Computed values

ZnF2(110) surface, ligand transfer F* + SOCl2 → Cl* + SOFCl, which hands Cl to a top Zn atom (originally bonded to 5 F), surface area of 1.65 nm² per cell | r2SCAN+rVV10 | product-state length of the new Cl-Zn bond: 2.65 angstrom